Simulation summary

compound & symmetry & system & method & remark & result \\
\hline
CdSnSbP & No. 9 & Cu substitutional on Cd & a hydrogen-like model (on r2SCAN+rVV10's band mass) & a hydrogen-like estimate & acceptor charge transition level referenced to the VBM 0.02 eV; depth of the deepest CTL from the closest band edge 0.02 eV \\
SnGeTe2 & No. 6 & F interstitial defect & a hydrogen-like model (on r2SCAN+rVV10's band mass) & a hydrogen-like estimate & acceptor charge transition level referenced to the VBM 0.00 eV; depth of the deepest CTL from the closest band edge 0.00 eV \\
Sr4Bi2O & I4mm & N on O's site & a hydrogen-like model (on r2SCAN+rVV10's band mass) & a hydrogen-like estimate & acceptor charge transition level referenced to the VBM 0.01 eV; depth of the deepest CTL from the closest band edge 0.01 eV \\
anti-Ruddlesden–Popper Ca4Bi2O & - & Rb substitutional on Ca & a hydrogen-like model (on r2SCAN+rVV10's band mass) & a hydrogen-like estimate & acceptor charge transition level referenced to the VBM 0.01 eV; depth of the deepest CTL from the closest band edge 0.01 eV \\
Zn2WO4 & No. 15 & Sb substitutional on W & a hydrogen-like model (on r2SCAN's band mass) & a hydrogen-like estimate & acceptor charge transition level referenced to the VBM 0.02 eV \\
CdZnTe2 & No. 122 & Ag substitutional on Zn & r2SCAN+rVV10, against HSE06's band edges & - & acceptor charge transition level referenced to the VBM 0.10 eV; depth of the deepest CTL from the closest band edge 0.10 eV \\
Be2SnSiAs4 & No. 82 & Ga substitutional on Si & a hydrogen-like model (on r2SCAN's band mass) & a hydrogen-like estimate & acceptor charge transition level referenced to the VBM 0.03 eV; depth of the deepest CTL from the closest band edge 0.03 eV \\
Al4Sb3As & P-43m & Fe on Al's site & r2SCAN+rVV10, against HSE06's band edges & - & acceptor charge transition level referenced to the VBM 0.71 eV; depth of the deepest CTL from the closest band edge 0.70 eV \\
Al8SbAs7 & No. 216 & Cd substitutional on Al & r2SCAN, against HSE06's band edges & - & acceptor charge transition level referenced to the VBM 0.58 eV; depth of the deepest CTL from the closest band edge 0.58 eV \\
Ga3AlP4 & No. 121 & Hg substitutional on Ga & r2SCAN, against HSE06's band edges & - & acceptor charge transition level referenced to the VBM 0.29 eV; depth of the deepest CTL from the closest band edge 0.29 eV \\
MgZn3Se4 & No. 215 & Ag substitutional on Mg & r2SCAN, against HSE06's band edges & - & acceptor charge transition level referenced to the VBM 0.92 eV; depth of the deepest CTL from the closest band edge 0.92 eV \\
RhSe2Cl7 & No. 14 & Li substitutional on Rh & r2SCAN+rVV10, against HSE06's band edges & - & acceptor charge transition level referenced to the VBM 2.01 eV; depth of the deepest CTL from the closest band edge 1.24 eV \\
GaAl7N8 & No. 8 & Zn substitutional on Al & r2SCAN, against HSE06's band edges & - & acceptor charge transition level referenced to the VBM 1.23 eV; depth of the deepest CTL from the closest band edge 1.23 eV; peak emission energy Eem of the defect 3.51 eV; classical carrier capture barrier ΔEb 6.39 eV \\
BeSnAsP & No. 9 & Cr substitutional on Sn & r2SCAN, against HSE06's band edges & - & acceptor charge transition level referenced to the VBM 0.65 eV; depth of the deepest CTL from the closest band edge 0.65 eV; peak emission energy Eem of the defect 0.54 eV; classical carrier capture barrier ΔEb 0.36 eV \\
GaGeO3 & No. 162 & Zn substitutional on Ga & r2SCAN, against HSE06's band edges & - & acceptor charge transition level referenced to the VBM 1.09 eV; depth of the deepest CTL from the closest band edge 1.09 eV; peak emission energy Eem of the defect 2.26 eV; classical carrier capture barrier ΔEb 2.19 eV \\
Cd4TeSe3 & No. 25 & Cu substitutional on Cd & r2SCAN+rVV10, against HSE06's band edges & - & acceptor charge transition level referenced to the VBM 0.84 eV; depth of the deepest CTL from the closest band edge 0.44 eV; peak emission energy Eem of the defect 0.29 eV; classical carrier capture barrier ΔEb 0.15 eV \\
MgCdTe2 & No. 115 & Cu substitutional on Mg & r2SCAN+rVV10, against HSE06's band edges & - & acceptor charge transition level referenced to the VBM 0.95 eV; depth of the deepest CTL from the closest band edge 0.95 eV \\
HgZn3Se4 & No. 31 & Au substitutional on Zn & r2SCAN+rVV10, against HSE06's band edges & - & acceptor charge transition level referenced to the VBM 0.72 eV; depth of the deepest CTL from the closest band edge 0.72 eV; peak emission energy Eem of the defect 0.80 eV; classical carrier capture barrier ΔEb 0.93 eV \\
LiNbO3-type ZnTiO3 & R3c & In on Ti's site & r2SCAN, against HSE06's band edges & - & acceptor charge transition level referenced to the VBM 0.47 eV; depth of the deepest CTL from the closest band edge 0.47 eV \\
Cd4BeTe5 & No. 82 & Ag substitutional on Cd & r2SCAN+rVV10, against HSE06's band edges & - & acceptor charge transition level referenced to the VBM 0.15 eV; depth of the deepest CTL from the closest band edge 0.15 eV \\
InAl3As4 & P-43m & Fe on Al's site & r2SCAN, against HSE06's band edges & - & acceptor charge transition level referenced to the VBM 1.02 eV; depth of the deepest CTL from the closest band edge 1.02 eV; peak emission energy Eem of the defect 1.01 eV; classical carrier capture barrier ΔEb 1.81 eV \\
Pb2ZrTiO6 & No. 107 & K substitutional on Pb & a hydrogen-like model (on r2SCAN's band mass) & a hydrogen-like estimate & acceptor charge transition level referenced to the VBM 0.00 eV; depth of the deepest CTL from the closest band edge 0.00 eV \\
Ge3Si & No. 115 & Cr substitutional on Si & r2SCAN, against HSE06's band edges & - & acceptor charge transition level referenced to the VBM 0.55 eV; depth of the deepest CTL from the closest band edge 0.36 eV \\
Ruddlesden-Popper Ca3Ti2O7 & - & Mg substitutional on Ti & r2SCAN, against HSE06's band edges & - & acceptor charge transition level referenced to the VBM 1.15 eV; depth of the deepest CTL from the closest band edge 1.15 eV \\